Q: What does DFT (LDA) give for CO₆Si₂ (space group C2, no. 5) (at 6 GPa)?
A: The calculated E_gap is 6.58 eV.

Task: estimate the DFT (PBE) result for hexagonal-diamond Ge (space group P63/mmc) (+1% uniaxial strain along [11-20]).
Answer: strain-induced change in total energy 0.657 meV/atom and uniaxial stress (tension positive) 1.008 GPa